Crystal, Symmetry, Case, Method, Remark, Result
tetragonal PtIr3, I4/mmm, "neutral V_Ir (site 2 of 2), simulation box of 32 atoms", rev-vdW-DF2, -, DOS within ~0.4 eV of EF 1.129 states/eV per atom
orthorhombic Ag4Pd3, Immm, -, PET-MAD-S 1.6 (machine-learned potential), without LO-TO splitting, highest Γ-point phonon frequency 186 1/cm
CdK2GeSe4, -, "(100)-oriented film, thickness: approx. 8 Å, indexing: ordered cell, substitution: S for outermost Se", HSE06, -, calculated minimum direct band gap 2.784 eV
Ba2MgAu, R3m, "(11-20) surface, 14.2 Å film", HSE06, doubtful: it includes the strain energy of another functional's geometry, E_surf 0.4 J/m²
tetragonal SnMnLi2Se4, I-4, "Sb_Mn, 1-in-4 replacement", r2SCAN, "doubtful: the moment doesn't fit the electron count, so bands are partly filled on this k-mesh", total magnetic moment per cell 4.343 μ_B; largest atomic spin magnetic moment 4.428 μ_B
tetragonal Al3Au4, I4/mmm, -, EAM (force field), doubtful: it relaxed to a cell whose proportions differ from the given one's by over 8%; without LO-TO splitting, highest Γ-point phonon frequency 217 1/cm
wurtz-stannite CdAg2SiS4, -, "Sn_Si, 1-in-4 replacement", OFR2, doubtful: it includes the strain energy of another functional's geometry, ΔE_sub 1.0 eV
monoclinic AgH3NBr, P21/m, "(010)-oriented surface, 8.9 Å thick film", PBEsol, -, electron affinity (EA) 2.7 eV
HfTiCu, P4/nmm, "(100) surface, 7.6 Å film", r2SCAN, -, E_surf 2.2 J/m²
cubic AgMgSr2, Fm-3m, "Pb_Mg, 1-in-8 replacement", TM, doubtful: it includes the strain energy of another functional's geometry, ΔE_sub -1.4 eV
orthorhombic VNbO5, Pnma, "Zr_Nb, 1-in-4 replacement", HSE06, -, calculated maximum gap around the Fermi energy 1.746 eV; calculated occupied-unoccupied gap 0.000 eV; largest atomic spin magnetic moment 0.250 μ_B
Ti8In, I4/mmm, -, MACE-MPA-0 (machine-learned potential), -, formation energy 0.0 eV/atom